crystal & symmetry & theory & result \\
\hline
Sn2Sb & R-3m & r2SCAN+rVV10 & average volume per atom 33.7 A^3/atom \\
InMoO & P-421m & r²SCAN & density 7.17 g/cc; energy relative to competing phases 173 meV/atom; cohesion energy 4.53 eV atom⁻¹; total density of states (TDOS) at E_F 0.33 per eV per atom \\